amorphous SiO$_2$ with 4.1×10¹⁴ OH/cm², reaction O-H* + MoO2Cl2 → O-MoO2Cl* + HCl at a full inhibitor layer of acetic acid (bound by AcOH + OH* → C2H3O2* + H2O; 3.4 per nm²), less one molecule per cell,, 1.45 nm² cell, gas at 10 Pa by transition-state theory on optB88-vdW//r2SCAN+rVV10 (remark: not checked against measurements; an unconfirmed saddle; one patch of a glass that a learned potential made; the separated products may be too high; the slab has a lower form; with estimated vibrations) => lg(r$_{net}$ / s⁻¹) per site, competing pathways excluded, T = 250 °C 0.5, lg(r$_{net}$ / s⁻¹) per site, competing pathways excluded, T = 400 °C 0.3, lg(r$_{net}$ / s⁻¹) per site, competing pathways excluded, T = 550 °C 0.2